With HSE06 ΔSCF on r²SCAN geometries, we obtain for an O atom (of a hydroxyl; neighbours Ga at 2.09 Å (which has 5 O), In at 2.13 Å (6 O), In at 2.48 Å (5 O); H at 0.964 Å; 0.96 Å from the defect) at interstitial H (charge -1; as a hydroxyl; nearest metals Ga at 2.3 Å, Ga at 2.4 Å, In at 2.5 Å, Ga at 2.6 Å and In at 2.9 Å) in amorphous mixed oxide of indium, gallium and zinc in the atomic proportions 1:2:1 (remark: a learned potential made the glass; metals trap two of the electrons, and in HSE06 such forms are almost never as stable as charge +1; includes a lasting rearrangement of the glass; without the cell's charged background, about 0.2 eV higher per unit of positive charge) an O 1s BE shift vs. mean O BE of the defect-free film of 0.85 eV.

With r²SCAN ΔSCF, we obtain for an O atom (of a hydroxyl; neighbours Zn at 2.04 Å (which has 4 O), In at 2.16 Å (6 O), Zn at 2.20 Å (5 O); H at 0.974 Å; 0.97 Å from the defect) at interstitial H (charge +1; as a hydroxyl; nearest metals Zn at 2.4 Å, Zn at 2.5 Å, Zn at 2.5 Å, In at 2.6 Å and Zn at 2.6 Å) in amorphous In-Zn mixed oxide with a molar In-to-Zn ratio of 1:2 (remark: a learned potential made the glass; without the cell's charged background, about 0.2 eV higher per unit of positive charge) an O 1s BE shift vs. mean O BE of the defect-free film of 2.05 eV.

With PBEsol ΔSCF on r²SCAN geometries, we obtain for an O atom (bonded to 3 Hf at 2.04 to 2.28 Å; 3.4 Å from the defect's centre; 5.2 Å into the amorphous HfO2 from the electrode's outer plane) at N on O's site (2.4 Å into the amorphous HfO2 from the electrode's outer plane) in a stack of TiN(001)/amorphous HfO$_2$/TiN(001) (remark: atoms' shifts narrowly missed their lab check; one small model of the interface; the stack has a lower, rebuilt form; includes a wider rearrangement of the stack; the shift's zero is unsure by a few tenths of an eV) an O 1s XPS chemical shift from the mean binding energy 3–5.5 Å from the metal electrode in defect-free amorphous HfO$_2$ of -0.14 eV, an O 1s core-level shift in the initial-state approximation, referenced to the average over sites 3–5.5 Å from the metal in defect-free a-HfO$_2$ of -0.23 eV and a final-state (screening) contribution to the O 1s binding-energy shift with respect to the mean peak position 3–5.5 Å from the metal in amorphous HfO$_2$ without the defect of 0.09 eV.

Calculations on an O atom (bonded to 3 Ga at 1.87 to 1.99 Å; 2.9 Å from the defect's centre; 3.1 Å into the β-Ga2O3 from the interface) at an O vacancy (charge +2; 3.1 Å into the β-Ga2O3 from the interface) in a stack of amorphous Al2O3 on β-Ga2O3(-201) with r²SCAN ΔSCF on HSE06 geometries (remark: atoms' shifts narrowly missed their lab check; one small model of the interface; the glass has partly ordered) yield an O 1s core-level shift (CLS) referenced to the same atom in the defect-free cell of 0.93 eV.

With HSE06 ΔSCF on r²SCAN+rVV10 geometries, we obtain for an O atom (in C2H7O3Sn; bonded to C and Sn, and to In of the surface) of the adsorbed product of the step O-Sn(OMe)3* + H2O → O-Sn(OH)(OMe)2* + MeOH (earlier: Sn(OMe)4 monomer binds at O-H and loses OMe as MeOH) on amorphous InGaZnO4 with 6.9 OH per nm² (coverage 0.86 per nm²) (remark: not checked against measurements; one small patch, and a learned potential made the glass; the surface is metastable, as it has a lower form; the product may have lower forms) a core-level O 1s binding-energy shift (relative to O bonded to C and Sn in gaseous Sn(OMe)4) of -0.79 eV.

Calculations on an O atom (neighbours In at 2.14 Å (which has 5 O), In at 2.21 Å (5 O), In at 2.27 Å (5 O), In at 2.31 Å (6 O)) in amorphous In-Ga mixed oxide with a molar In-to-Ga ratio of 3:1 (pristine, quenched model 6) with r²SCAN ΔSCF (remark: not checked against measurements; a learned potential made the glass) yield an O 1s BE shift vs. mean O BE of the defect-free film of -0.12 eV.

With PBEsol ΔSCF on r²SCAN+rVV10 geometries, we obtain for an O atom (in C11H10Co2O5; bonded to C; O-C 1.18 Å) of the adsorbed product of the step CCTBA → CO* + C11H10Co2O5* (CCTBA dissociates at its Co-C bond) on adsorbate-free Co (0001) facet (coverage 1.19 × 10¹⁴ cm⁻²) (remark: not checked against measurements; the product may have lower forms) a ΔE$_B$(O 1s) + Φ(adsorbate-free surface), relative to gaseous Co2(CO)6(HC≡CtBu), O bonded to C of -3.16 eV.

With HSE06 ΔSCF, we obtain for an O atom (bonded to 2 Si at 1.63 to 1.65 Å with an angle of 124°; 2.6 Å from the defect's centre; 5.9 Å into the amorphous SiO2 from the interface) at an O vacancy (charge 0; 3.4 Å into the amorphous SiO2 from the interface) in a stack of SiO$_2$ layer on the (110) surface of silicon (remark: atoms' shifts narrowly missed their lab check; one small model of the interface) an O 1s core-level shift (CLS) referenced to the same atom in the defect-free cell of -0.35 eV.

With r²SCAN ΔSCF on r²SCAN+rVV10 geometries, we obtain for an O atom (in C5H7O2; bonded to C, and to 2 La of the surface) of reacted acetylacetone (enol) (split into C5H7O2 (on La) and H (on O)) on hydroxylated h-La$_2$O$_3$(0001) with 10.0 OH nm⁻² (coverage 0.83 × 10¹⁴ cm⁻²) (remark: its lab check passed, but had no case like this; one of several forms of this termination; the surface is metastable, as it has a lower form; the substrate's O line converged slowly; other products may be lower; a little less sure, as it converged slowly) an O 1s CLS relative to the substrate component of 3.25 eV and a final-state term of ΔE$_B$(O 1s) relative to the substrate peak of 1.04 eV.

With LAK ΔSCF on r²SCAN geometries, we obtain for an O atom (bonded to 4 Hf at 2.03 to 2.46 Å; 3.2 Å from the defect's centre; 4.5 Å into the amorphous HfO2 from the electrode's outer plane) at Cl on O's site (1.9 Å into the amorphous HfO2 from the electrode's outer plane) in a stack of Ti$_3$AlC(001)/amorphous HfO$_2$/Ti$_3$AlC(001) (remark: atoms' shifts narrowly missed their lab check; one small model of the interface; the stack's own moments are left out; the shift's zero is unsure by a few tenths of an eV) an O 1s XPS chemical shift from the mean binding energy 3–5.5 Å from the metal electrode in defect-free amorphous HfO$_2$ of -0.20 eV.

With LAK ΔSCF on r²SCAN geometries, we obtain for an O atom (neighbours Zn at 1.90 Å (which has 4 O), Zn at 1.91 Å (4 O), Zn at 1.96 Å (4 O), In at 2.17 Å (6 O)) in amorphous In-Zn mixed oxide with a molar In-to-Zn ratio of 1:3 (pristine, quenched model 5) (remark: not checked against measurements; a learned potential made the glass) an O 1s BE shift vs. mean O BE of the defect-free film of 0.51 eV.

With r²SCAN ΔSCF on r²SCAN+rVV10 geometries, we obtain for an O atom (in C2H3O2; bonded to C; accepting 2 H bonds from O) of reacted acetic acid (split into C2H3O2 (on Zr) and H (on O)) on hydroxylated monoclinic ZrO$_2$ (001) facet with 7.5 μ-OH groups per nm² (coverage 0.93 × 10¹⁴ cm⁻²) (remark: not checked against measurements; other products may be lower) an O 1s core-level shift (CLS) from the line of O bound to C in gas-phase AcOH of -1.64 eV, an O 1s CLS in the initial-state approximation, relative to O bonded to C in isolated AcOH molecules of 0.09 eV and a screening contribution to the O 1s binding energy shift with respect to O bound to C in gaseous AcOH of -1.73 eV.